Computed values

crystal, space group, case, expt., theory, remark, result
tetragonal PbTiO3, P4mm, interstitial Zn, -, HSE06, a lower state may be missing; the host's gap is unsure; this method missed its lab check, transition level above valence band (+2/+1) 2.69 eV; transition level below conduction band (+2/+1) 0.46 eV
tetragonal rutile tin dioxide, -, Au(Sn) center, -, HSE06, "spin-orbit coupling matters here, and is left out; less sure for a partly filled d or f shell; a lower state may be missing; the host's gap may be too narrow", transition level above valence band (+1/0) 1.87 eV; transition level below conduction band (+1/0) 0.99 eV; transition level above valence band (0/-1) 2.57 eV; transition level below conduction band (0/-1) 0.30 eV
4H-silicon carbide, -, Naᵢ center, -, DD-RSH-CAM + a hydrogenic model with r2SCAN's band mass, a lower state may be missing; this method missed its lab check, transition level above valence band (+1/0) 3.29 eV; transition level below conduction band (+1/0) 0.05 eV
"V_Sn in free-standing single-layer SnSe, puckered structure", -, -, -, r2SCAN+rVV10, "a shallow level, mostly set by the cell's size; depends on the cell's size; one charge is never the lowest in HSE06 (negative U); such values missed their lab check", transition level above valence band (-1/-2) 0.57 eV; transition level below conduction band (-1/-2) 0.81 eV; transition level relative to the vacuum level (-1/-2) -4.08 eV
wurtzite beryllium oxide, -, Bᵢ center, -, r2SCAN with HSE06 band edges, a lower state may be missing; the guest may have taken a host atom's site; an unsure finite-size correction; the host's gap may be too narrow, transition level above valence band (+3/+1) 4.68 eV; transition level below conduction band (+3/+1) 4.88 eV
zinc-blende boron phosphide, -, S(P) center, -, HSE06 + a hydrogenic model with r2SCAN's band mass, this method missed its lab check, transition level above valence band (+1/0) 1.91 eV; transition level below conduction band (+1/0) 0.06 eV
α-gallium nitride, -, "F(N) center, net spin 0 μB at charge +2 and 1 μB at charge +1", -, HISS, one charge is never the lowest (negative U); this method missed its lab check, transition level above valence band (+2/+1) 3.39 eV; transition level below conduction band (+2/+1) 0.66 eV
zirconium vacancy in free-standing single-layer 1T-ZrSe₂, -, -, -, dielectric-dependent range-separated hybrid r2SCAN, one charge is never the lowest in HSE06 (negative U); such values missed their lab check, transition level above valence band (0/-1) 1.39 eV; transition level below conduction band (0/-1) 0.43 eV; transition level relative to the vacuum level (0/-1) -5.11 eV; transition level above valence band (-1/-2) 1.02 eV; transition level below conduction band (-1/-2) 0.81 eV; transition level relative to the vacuum level (-1/-2) -5.48 eV
corundum (alumina), -, Auᵢ center, -, HSE06, "a lower state may be missing; spin-orbit coupling matters here, and is left out; the carriers may be the host's own; less sure for a partly filled d or f shell; the host's gap may be too narrow; the guest may have taken a host atom's site; this method missed its lab check", transition level above valence band (+1/-1) 5.76 eV; transition level below conduction band (+1/-1) 2.35 eV
Cu_Mo in free-standing monolayer 2H-MoSe₂, -, -, -, rev-vdW-DF2, such values missed their lab check, transition level above valence band (+1/0) 0.08 eV; transition level below conduction band (+1/0) 1.42 eV; transition level relative to the vacuum level (+1/0) -5.46 eV; transition level above valence band (0/-1) 0.95 eV; transition level below conduction band (0/-1) 0.55 eV; transition level relative to the vacuum level (0/-1) -4.59 eV
monolayer of GaTe in vacuum with two neighboring tellurium atoms missing from the same plane, -, -, -, r2SCAN+rVV10 + spin-orbit coupling, such values missed their lab check, transition level above valence band (+1/0) -0.01 eV; transition level below conduction band (+1/0) 1.72 eV; transition level relative to the vacuum level (+1/0) -5.41 eV; transition level above valence band (0/-1) 0.92 eV; transition level below conduction band (0/-1) 0.80 eV; transition level relative to the vacuum level (0/-1) -4.49 eV
α-GeTe, R3m, Ti on Ge's site, -, G₀W₀@r2SCAN + r2SCAN+rVV10 relaxation energies, "spin-orbit coupling matters here, and is left out; less sure for a partly filled d or f shell; a charge may not be stable; a doubtful quasiparticle; not converged with the cell's size; not checked against measurements", transition level above valence band (+2/+1) 0.28 eV
beta-silicon nitride, "P6₃/m, no. 176", "N(Si) center, net spin 1 μB at charge +2 and 0 μB at charge +1", -, DD-r2SCAN, -, transition level above valence band (+2/+1) 1.05 eV; transition level below conduction band (+2/+1) 5.90 eV
hexagonal lanthanum oxide, -, "Oᵢ-Oᵢ complex, in its lowest form at each charge", -, r2SCAN, the pair may not be bound; not checked against measurements, transition level above valence band (0/-2) 1.12 eV; pressure coefficient of the transition level's height above the valence band (0/-2) 5 meV/GPa; pressure coefficient of the transition level's depth below the conduction band (0/-2) -3 meV/GPa
zinc-blende aluminum arsenide, "F4̄3m, no. 216", Hf(Al) center, -, r2SCAN with HSE06 band edges + a polaron self-interaction correction, "spin-orbit coupling matters here, and is left out; less sure for a partly filled d or f shell; this method missed its lab check", transition level above valence band (+1/0) 1.66 eV; transition level below conduction band (+1/0) 0.43 eV
rhombohedral aluminum fluoride, -, Nᵢ center, -, DD-RSH-CAM, a lower state may be missing; the guest may have taken a host atom's site; the carriers may be the host's own; a charge may not be stable; the host's gap may be too wide; this method missed its lab check, transition level above valence band (+3/+1) 4.84 eV; transition level below conduction band (+3/+1) 10.67 eV
free-standing 2H-WS₂ monolayer with an adsorbed Ti atom, -, -, -, r2SCAN+rVV10, the same atoms are lower as another defect; such values missed their lab check, transition level above valence band (+1/0) 1.31 eV; transition level below conduction band (+1/0) 0.66 eV; transition level relative to the vacuum level (+1/0) -4.64 eV; transition level above valence band (0/-1) 2.28 eV; transition level below conduction band (0/-1) -0.31 eV; transition level relative to the vacuum level (0/-1) -3.67 eV
ordered In₀.₁₂₅Al₀.₈₇₅N, "Cm, no. 8", "Siᵢ center, an ordered alloy", -, G₀W₀@r2SCAN + r2SCAN relaxation energies, a lower state may be missing; not converged with the cell's size; an unsure finite-size correction; the host's gap may be too narrow; not checked against measurements, transition level above valence band (+2/0) 3.57 eV
HfO₂ (hafnium oxide), "Pca2₁, no. 29", "S(O) center, on the 4a site with 3 Hf + 1 O neighbours at a mean 2.21 Å", -, G₀W₀@r2SCAN + r2SCAN relaxation energies, the host's gap may be too narrow; the carriers probably lie mostly on the host's atoms; not converged with the cell's size; not checked against measurements, transition level above valence band (+2/0) 1.97 eV
CH_S in free-standing monolayer 1T-SnS₂, -, -, -, r2SCAN+rVV10 + spin-orbit coupling, such values missed their lab check, transition level above valence band (+2/+1) -0.27 eV; transition level below conduction band (+2/+1) 2.23 eV; transition level relative to the vacuum level (+2/+1) -7.38 eV; transition level above valence band (+1/-1) 0.78 eV; transition level below conduction band (+1/-1) 1.17 eV; transition level relative to the vacuum level (+1/-1) -6.33 eV
Pt-site Fe in free-standing 1T-PtSe₂ single layer, -, -, -, r2SCAN+rVV10 + spin-orbit coupling, such values missed their lab check, transition level above valence band (+1/0) -0.28 eV; transition level below conduction band (+1/0) 1.68 eV; transition level relative to the vacuum level (+1/0) -6.03 eV; transition level above valence band (0/-1) 1.06 eV; transition level below conduction band (0/-1) 0.33 eV; transition level relative to the vacuum level (0/-1) -4.69 eV
wurtzite aluminum nitride, "P6₃mc, no. 186", Mg(Al) center, "AlN (P63mc): defect level above the valence band 510 meV, or 0.51 eV (for Mg, acceptor, approximate value, optical and electrical measurements); AlN (wurtzite, P63mc): defect level above the valence band 0.51 eV (for Mg, acceptor)", DD-RSH-CAM, this method missed its lab check, transition level above valence band (0/-1) 1.32 eV; transition level below conduction band (0/-1) 5.08 eV
HfSiO₄ (hafnium silicate), "I4₁/amd, no. 141", Al(Hf) center, -, HSE06, the host's gap may be too narrow; not checked against measurements, transition level above valence band (+1/-1) 1.00 eV; transition level below conduction band (+1/-1) 6.21 eV
germanium-I, -, "v(Ge)-Hᵢ complex, net spin 0 μB at charge -1 and 1 μB at charge -2", -, HISS, the spin is unsure; this method missed its lab check, transition level above valence band (-1/-2) 0.53 eV; transition level below conduction band (-1/-2) 0.53 eV
rock-salt magnesium oxide, -, "Hᵢ-Hᵢ complex, in its lowest form at each charge", -, HSE06, the pair may not be bound; not checked against measurements, transition level above valence band (0/-2) 6.06 eV; pressure coefficient of the transition level's height above the valence band (0/-2) 33 meV/GPa; pressure coefficient of the transition level's depth below the conduction band (0/-2) 32 meV/GPa
α-quartz silica, -, "Hf(Si)-Hᵢ complex, net spin 0 μB at charge +1 and 1 μB at charge 0", -, HISS, one charge is never the lowest (negative U); this method missed its lab check, transition level above valence band (+1/0) 6.49 eV; transition level below conduction band (+1/0) 2.49 eV
tetragonal zirconia, -, Mg(Zr) center, -, HSE06, the host's gap may be too narrow, transition level above valence band (+2/0) 1.03 eV; transition level below conduction band (+2/0) 4.71 eV; transition level above valence band (0/-2) 1.68 eV; transition level below conduction band (0/-2) 4.05 eV
ferroelectric lithium niobate, -, B(O) center, -, DD-RSH-CAM, -, transition level above valence band (+3/+2) 5.07 eV; transition level below conduction band (+3/+2) 1.22 eV; transition level above valence band (+2/-1) 5.26 eV; transition level below conduction band (+2/-1) 1.03 eV; transition level above valence band (-1/-3) 5.56 eV; transition level below conduction band (-1/-3) 0.73 eV
in-plane V_S–V_S complex in freestanding single-layer 2H-MoS₂, -, -, -, r2SCAN+rVV10, such values missed their lab check, transition level above valence band (0/-1) 1.43 eV; transition level below conduction band (0/-1) 0.33 eV; transition level relative to the vacuum level (0/-1) -4.73 eV; transition level above valence band (-1/-2) 2.34 eV; transition level below conduction band (-1/-2) -0.58 eV; transition level relative to the vacuum level (-1/-2) -3.82 eV
Zn on W's site in free-standing monolayer 2H-WSe2, -, -, -, HSE06, such values missed their lab check, transition level above valence band (-1/-2) 2.12 eV; transition level below conduction band (-1/-2) -0.04 eV; transition level relative to the vacuum level (-1/-2) -3.36 eV
isolated Al adatom on an unsupported 1T-ZrS₂ monolayer, -, -, -, dielectric-dependent range-separated hybrid r2SCAN, such values missed their lab check, transition level above valence band (+2/+1) 1.57 eV; transition level below conduction band (+2/+1) 1.28 eV; transition level relative to the vacuum level (+2/+1) -5.93 eV
ordered Hf₀.₅Zr₀.₅O₂, "P1̄, no. 2", "Alᵢ center, an ordered alloy", -, DD-RSH-CAM, a lower state may be missing; this method missed its lab check, transition level above valence band (+3/+1) 5.12 eV; transition level below conduction band (+3/+1) 1.40 eV